Computed values

GaN, Zn<sub>Ga</sub>–In<sub>Ga</sub> pair, charge -1, atom: Zn with 4 N at 2.00 to 2.02 Å, part of the defect by r²SCAN ΔSCF (remark: such values missed their lab check, which had only other elements) → core-level Zn 2p binding-energy shift (relative to Zn on Ga's site at charge -1) -0.01 eV, initial-state part of the Zn 2p shift (relative to Zn on Ga's site at charge -1) 0.02 eV, final-state (screening) part of the Zn 2p shift (relative to Zn on Ga's site at charge -1) -0.03 eV